Th2Ni17-type Lu2Fe17: calculated and measured properties

Density
- calculated, DFT (r2SCAN): 8.43 g/cm³
- expt.: 8.536 g/cm³ (Th2Ni17 type, X-ray density)
- expt.: 8.535 g/cm³ (Th2Ni17 type, X-ray density)

Net moment
- calculated, DFT (r2SCAN): 2.254 μB/atom
- expt.: 1.83 μB (saturation moment per atom, Th2Ni17 type, 4.2 K)
- expt.: 1.92 μB (saturation moment per atom, mean moment per Fe atom)